DFT results

Compound; System; Functional; Remark; Result
rearranged hydroxyl-terminated (OH) hexagonal La₂O₃(0001) slab after HF adsorption at 1.7 molecules nm⁻²; 1.20 nm² slab cell; r²SCAN+rVV10; a rebuilt layer, which a real surface needn't reach; "average Bader charge, before surface modification, on surface La atoms that receive 1 added F 2.11 e; final-state mean Bader charge of surface lanthanum bonded to 1 added F 2.15 e; initial mean bond distance to back-bonded O neighbors, intact bonds, for surface La that takes up 1 added F 2.481 Å; mean d(La–O) of intact back bonds, post-modification, surface La with 1 added F 2.504 Å"
bare CoSi2(111), ending in a Si-Co-Si trilayer; Cl atom (bonded to Si and Co of the surface) of reacted SiMe2Cl2 (split into C2H6ClSi (on Co) and Cl (on Co and Si)), coverage 0.91 per nm²; PBEsol ΔSCF on r²SCAN+rVV10 geometries; "not checked against measurements; other products may be lower"; core-level Cl 2p3/2 binding-energy shift (relative to Cl bonded to Si in gaseous SiMe2Cl2, after adding the adsorbate-free surface's work function) -1.71 eV
ThCr2Si2-type BaRu₂As₂; r2SCAN-relaxed structure; LAK + Boltzmann transport with a constant mean free path; not checked against measurements; "orbital contribution to the transverse MR ratio (3-axis avg., B·λ = 100 T·nm) 0.45 %; orbital contribution to the transverse MR ratio (3-axis avg., B·λ = 1000 T·nm) 26 %; longitudinal Lorentz-force magnetoresistance Δρ/ρ_0 (three-axis mean, B × mean free path = 100 T nm) 0.14 %; longitudinal Lorentz-force magnetoresistance Δρ/ρ_0 (three-axis mean, B × mean free path = 1000 T nm) 4.7 %"
vacant O site near the boundary between non-crystalline HfO₂ and non-crystalline Al₂O₃; z = 4.2 Å into a-Al₂O₃ (z = 0 at interface 2), bonding neighbors: 3 Al; HISS; "one site in one model; a nearby site is lower; a lower state of another sort isn't counted; a lower structure may be missing; the same calculation in HSE06 missed its lab check"; effective correlation energy U_eff at charge state +1 -1.36 eV
ligand substitution in aqueous medium ([As(OH)₃] + C₄H₆O₆ ⇄ [As(C₄H₄O₆)(OH)] + 2 H₂O); ligand, in any protonation state: L-tartrate; PBE0-D3(BJ)/SMD//B3LYP-D4 with 12 explicit outer waters; "not checked against measurements, and ωB97M-V/SMD's mean absolute error on binding constants is 1.8 log units; a structure keeps a stray imaginary mode"; logarithmic equilibrium constant log K at 25 °C 1.6
Q³ α-cristobalite SiO₂(101) surface (4.9 SiOH nm⁻²); "band of the Si-Cl stretch of Cl bonded to Si (mixed with the skeletal bend at Si bonded to two C, Cl and O; one mode per cell) at the reacting site after the step O-H* + SiMe3Cl → O-SiMe2Cl* + CH4, 1.6 nm² per periodic cell"; GGA-PBEsol; "such values missed their lab check in r2SCAN+rVV10; the product may have lower forms"; ω_harm 440 cm^-1
amorphous HfO2 with 6.7 OH per nm²; "reaction O-[C6H11]* + HfCl4 → O-HfCl3* + [C6H11]Cl at a full inhibitor layer of 3-hexyne (bound by hexyne + H* → C6H11*; 2.5 per nm²), less one molecule per cell,, 1.19 nm² cell, gas at 10 Pa"; transition-state theory on ωB97M-V//r²SCAN+rVV10; "not checked against measurements; one patch of a glass that a learned potential made; with estimated vibrations"; "log10(net TOF / s⁻¹) at 150 °C, without competing reactions -12.1; log10(net TOF / s⁻¹) at 250 °C, without competing reactions -7.3; log10(net TOF / s⁻¹) at 350 °C, without competing reactions -4.0"
the aqueous reaction HF + SiH(OH)(SiH3)2 → SiHF(SiH3)2 + H2O; undissociated molecules at 1 mol/L in pure water, no explicit solvent; ωB97M-V/SMD//B3LYP-D4; "checked against only a few measurements; the continuum hydrates HF too weakly"; "ΔG of reaction (25 °C) -32.0 kJ mol⁻¹; E_el(products) − E_el(reactants) -40.6 kJ mol⁻¹"